With r2SCAN with HSE06's shift, we obtain for amorphous As33Ge29Se38 (remark: a learned potential made the glass; this method failed a lab check: Tauc gap, between like materials) a theoretical optical band gap Eg from the Tauc plot of 1.02 eV.
Calculations on glassy Nb0.51Ti0.27Zr0.22O2.25 with r2SCAN with HSE06's shift (remark: a learned potential made the glass) yield a theoretical optical band gap Eg from the Tauc plot of 4.12 eV and a n at 633 nm of 2.245.
Calculations on amorphous Ge31Te48Se21 with r2SCAN+rVV10 (remark: a learned potential made the glass) yield a dens. of 5.008 g/cm³, a Young's modulus of elasticity of 19.2 GPa, an average coordination number of 2.65, an average distance between bonded atoms of 2.575 Å and a formation energy E_f of -0.0166 eV/atom.